1. MnO2 (P42nm): PBE0 calculated E<sub>g</sub> 3.04 eV [experiment: MnO2 (β): band gap = 0.26 eV (thermal gap from intrinsic conduction, intrinsic conductivity vs temperature)]
2. Fe<sub>3</sub>Co<sub>3</sub>Ni<sub>4</sub> (P4mm): MEAM (force field) elastic constant C<sub>44</sub> 89.16 GPa
3. monoclinic ordered In<sub>0.25</sub>Ga<sub>0.25</sub>Al<sub>0.5</sub>N (Cm), +3% strain applied along the [001] axis: PBE strain energy per atom 8.226 meV per atom, uniaxial stress (tension positive) 7.318 GPa
4. SnCdGe<sub>2</sub>N<sub>4</sub> (Cm): vdW-DF (remark: doubtful: the gap is so narrow that the bands may be inverted) directionally averaged hole effective mass (harmonic mean) 0.855 mₑ